compound & space group & system & method & remark & result \\
\hline
amorphous 1:1:4 indium-gallium-zinc oxide & - & O atom (bonded to 1 In and 2 Zn; 3.24 Å from the defect) at an O vacancy (charge +2; the missing O was bonded to 1 In, 1 Ga and 1 Zn; nearest metals In at 2.2 Å, Zn at 2.3 Å, Ga at 2.8 Å, Zn at 3.1 Å and Zn at 3.4 Å) & LAK on r2SCAN geometries & such values missed their lab check; a learned potential made the glass & quadrupole coupling C_Q of ¹⁷O 3.98 MHz \\
single Ga atom on freestanding monolayer 1H-WSe$_2$ with a V_W defect & - & adsorbed from above & r2SCAN+rVV10 & this method missed its lab check & height above the sheet's mid-plane 0.00 Å \\
adsorbed NH$_2$ layer on the Si-terminated (210) surface of HfSi (lattice constants b < c < a) & - & in-plane cell area 1.07 nm² & rev-vdW-DF2 & not checked against measurements; the surface itself rearranges & mean formation energy per adsorbate (9.4 per nm², against NH3(g) and H2(g)) -0.58 eV \\
thin melt-quenched TiN liner on bcc Mo(110) & - & layer loading 45 atoms per square nanometre, mean of 2 model structures, 112 Å² cell in plane & DFT-r2SCAN & a learned potential made the layer & mean Mo-N bond length between added atoms and the substrate 2.13 Å; mean Mo-Ti bond length between added atoms and the substrate 3.00 Å \\
amorphous In-Ga-Zn oxide (In:Ga:Zn = 2:2:1) & - & O atom (bonded to 1 In, 2 Ga and 1 Zn at 1.87 to 2.17 Å), defect-free, quenched sample 5 & r2SCAN with semicore states & such values missed their lab check; a learned potential made the glass & quadrupole coupling C_Q of ¹⁷O 2.63 MHz \\
NO adsorbed on the Si-terminated C54 TiSi$_2$(111) surface & - & - & rev-vdW-DF2 & - & zero-point energy change on adsorption 0.05 eV; net Bader charge on the adsorbate -2.07 e; work function change on adsorption (one adsorbate per 1.36 nm²) 0.04 eV; highest harmonic wavenumber of the adsorbate 733 cm-1 \\
the reaction P2* → 2 P* on Si-terminated NbSi2(10-12) & - & - & RPBE//rev-vdW-DF2 & the surface itself rearranges & activation barrier from the adsorbed reactant 0.70 eV \\
c-indium(III) oxide & - & In-site Sc, charge +1, spin 1/2, on the In site with 6 O at a mean 2.19 Å, about C1 symmetry, nucleus: In with 6 O at 2.12 to 2.21 Å, 2.21 Å from the atom with the most spin & DFT-HSE06 & - & quadrupole coupling eQVzz/h of ¹¹⁵In -102 MHz; field-gradient asymmetry η 0.21; net spin on the atom (in its Voronoi cell) -0.009 electrons; net s spin on the atom (in its PAW sphere) -0.005 electrons; net p spin on the atom (in its PAW sphere) -0.007 electrons \\
orthorhombic PdSn & - & b is the shortest and c the longest lattice vector & r2SCAN + Boltzmann transport with electron-phonon scattering & this method missed its lab check & phonon-limited resistivity at 295 K (along a) 12.0 μΩ cm; phonon-limited resistivity at 295 K (along b) 10.3 μΩ cm; phonon-limited resistivity at 295 K (along c) 13.1 μΩ cm; phonon-limited resistivity at 295 K (from the conductivity's mean over directions) 11.7 μΩ cm; electron mean free path at 295 K, as ρλ over the phonon-limited resistivity 14.5 nm \\
transformation of surface-bound Ta(NH$_2$)Cl$_5$ into surface-bound Ta(HCl)(NH)Cl$_4$ on the nitrogen-terminated (10-11) face of epsilon-TaN & - & - & rev-vdW-DF2 & this method missed its lab check; the barrier may be too low, as DFT didn't follow the whole path & activation barrier from the adsorbed reactant 1.86 eV \\
bare Ru(0001) & - & reaction Ru(EtCp)(NC4H4) → Ru(EtCp)* + NC4H4* (Ru(EtCp)(NC4H4) = (ethylcyclopentadienyl)(pyrrolyl)ruthenium) at a full inhibitor layer of acetylacetone (enol) (bound by Hacac → C5H7O2* + ½ H2; 2.5 per nm²), less one molecule per cell,, 1.57 nm² cell, gas at 10 Pa & transition-state theory on optB88-vdW//r2SCAN+rVV10 & not checked against measurements; the inhibitors move aside, over an unknown barrier; with estimated vibrations & Arrhenius activation energy of the reaction from the adsorbed state (250 °C) 0.19 eV; log10 of the rate constant of the reaction from the adsorbed state in s⁻¹ (250 °C) 11.3; log10 of the reverse rate constant in s⁻¹ (250 °C) 7.8; log10 of the forward rate per site in s⁻¹, ignoring the reverse reaction (250 °C) 4.2 \\
bare TiN(100) & - & reaction Ru(EtCp)(dmpd) → Ru(dmpd)* + EtCp* (Ru(EtCp)(dmpd) = (2,4-dimethylpentadienyl)(ethylcyclopentadienyl)ruthenium) at a full inhibitor layer of butanethiol (bound by BuSH → C4H9S* + ½ H2; 5.6 per nm²), 1.78 nm² cell & r2SCAN+rVV10 & not checked against measurements; a structure isn't fully relaxed; a surface atom is drawn up, over an unknown barrier; from a constrained structure, not a true saddle; its electronic state is in doubt; the inhibitors move aside, over an unknown barrier; the reference layer relaxed to a lower form & transition-state energy (relative to the separated reactants) 7.40 eV; activation barrier (from the adsorbed state) 7.86 eV; shift of the transition-state energy by the inhibitor (inhibited less uninhibited surface, each at its best site) 7.13 eV \\
a-SiCN:H with 21 at.% H (modeled as Si$_{46}$N$_{32}$C$_{26}$H$_{28}$) & - & one H2O molecule & r2SCAN+rVV10 & not checked against measurements; the glass is a bond-switching model; for the intact gas, which may also react with the glass & solution energy at the lowest site (from the free gas, negative if bound, median over 5 cells) -0.76 eV; solution energy at the lowest site with zero-point energy (from the free gas, negative if bound, median over 5 cells) -0.68 eV \\
(H$_2$)_i in amorphous In–Ga–Zn–O (In:Ga:Zn = 2:1:2) & - & - & HSE06 (relaxed in HSE06) & a learned potential made the glass; not checked against measurements & standard deviation over sites beside voids of the lowest single-hop barrier (charge 0, from H2 to one H on metal and a hydroxyl) 0.04 eV; standard deviation over sites beside voids of the lowest single-hop barrier (charge 0, H2 moves to another place) 0.28 eV \\
the reaction Ir(cod)(Cp)* + O* → Ir(cod)* + cyclo[CH(O)CHCHCHCH]* on Ir(111) & - & cod: 1,5-cyclooctadiene & rev-vdW-DF2 & this method missed its lab check; the path may rise further; only an estimate, as no saddle converged & activation barrier from the separately adsorbed reactants 1.26 eV \\
copper & Fm-3m & pair of boron and carbon interstitials, 108-atom host supercell & PBEsol on rescaled r2SCAN geometries & not checked against measurements; the lone B has another site of nearly the same energy & binding energy (of the most stable configuration found, positive if they attract) 0.298 eV \\
gas-phase dissociative ionization e⁻ + Hdmpd → CH3C(CH)CH3 + CH3CCH2⁺ + 2 e⁻ & - & parent molecule: 2,4-dimethyl-1,3-pentadiene & PBE0-D3(BJ)//ωB97X-D3(BJ) & - & thermochemical threshold energy at 0 K 12.12 eV \\
reaction TaCl$_2$Br$_2$(g) + e⁻ → TaCl$_2$Br(g) + Br⁻(g) & - & - & B2GP-PLYP-D3(BJ)//ωB97X-D3(BJ) & not checked against measurements; a ground state's spin is unsure & thermochemical threshold energy at 0 K 0.69 eV \\
Re(0001) with 3.8 Cl/nm² on the terrace & - & etch step *ReCl3 + *Cl → ReCl4(g) (the Re is an adatom, and takes Cl from the terrace), surface area of 1.05 nm² per cell & RPBE//r2SCAN+rVV10 & not checked against measurements & reaction energy (to the adsorbed product in its lowest form found) 0.45 eV \\
homogeneous gas-phase silylation step MoO$_2$F$_2$ + SiH$_2$Cl$_2$ → MoO$_2$(SiHCl$_2$)F + HF & - & - & CCSD(T)//ωB97X-D3(BJ) & not checked against measurements; its basis overbinds saddles with such heavy atoms, so the barrier is probably too low & activation enthalpy at 298 K (from separated reactants, singlet path) 170.6 kJ/mol \\
Al(110) + 6.7 F/nm² (adsorbed on the bare surface) & - & reaction HF(g) → F(surface) + 1/2 H2(g), surface area of 0.90 nm² per cell & RPBE//r2SCAN+rVV10 & r2SCAN+rVV10 missed its lab check; a rebuilt layer, which a real surface needn't reach & mean reaction energy (from zero up to this coverage) -1.55 eV \\
silicon-I & - & Pt–Sn complex (Pt$_\text{Si}$–Sn$_\text{Si}$), M$_{tot}$ = 0 μ_B at q = 0, M$_{tot}$ = 1 μ_B at q = -1 & DD-r2SCAN & the spin is unsure & mass-weighted displacement ΔQ between the charge states (0/-1) 1.75 amu^½ Å; largest displacement of an atom between the charge states (0/-1) 0.09 Å \\
Hf$_3$Cu$_4$Si$_4$ & Immm & r²SCAN geometry, a < b < c setting & r2SCAN + SOC + Boltzmann transport with a constant mean free path & not checked against measurements & transverse orbital magnetoresistance Δρ/ρ (averaged over three axes, with field times mean free path at 100 T nm) 1.3 %; transverse orbital magnetoresistance Δρ/ρ (averaged over three axes, with field times mean free path at 1000 T nm) 45 %; longitudinal orbital magnetoresistance Δρ/ρ (averaged over three axes, with field times mean free path at 100 T nm) 0.66 %; longitudinal orbital magnetoresistance Δρ/ρ (averaged over three axes, with field times mean free path at 1000 T nm) 17 % \\
gas-phase dissociative ionization e⁻ + SnMeCl3 → SnCl3 + CH3⁺ + 2 e⁻ & - & - & ωB97M-V//ωB97X-D3(BJ) & not checked against measurements & thermochemical threshold energy at 0 K 12.65 eV \\